LiRhSnO$_4$ [Imma] by r2SCAN meta-GGA => 2p-projected electron count per O site in the occupied bands 5.0, normalized first moment of the occupied O 2p projected density of states about the VBM -3.99 eV